| crystal | space group | system | functional | density of states within about 0.4 eV of the Fermi level [states/eV per atom] |
|---|---|---|---|---|
| AuAg2Sn | I-4m2 | In substituting for Ag (site 1 of 2), 1 in 16 | HISS | 0.274 |